HSE06-D3(BJ)//r²SCAN+rVV10 with a CCSD(T) cluster correction run on Si(110):H (1 H per top Si), etch step (*Si)(*SiH)2Si(OH) + H2O(g) → (*SiH)2Si(OH)2 + *SiH (H2O breaking the Si-Si back bond), simulation box with 1.25 nm² in-plane area (remark: not checked against measurements) finished: initial-state adsorption energy E_ad (negative for binding) = -0.33 eV, energy of reaction (infinitely separated reactants to product) = -0.46 eV
rev-vdW-DF2//r²SCAN+rVV10 run on α-cristobalite SiO2(101) with 4.9 Si-H per nm², etch step (*O)3SiH + H2O(g) → (*O)3Si(OH) + H2(g) (H2O replacing H), simulation box with 1.63 nm² in-plane area (remark: not checked against measurements) finished: initial-state adsorption energy E_ad (negative for binding) = -0.23 eV, ΔE (separated reactants → separated products) = -0.98 eV, reaction energy from separated reactants to adsorbed products = -1.04 eV, desorption energy of the gas-phase product = 0.06 eV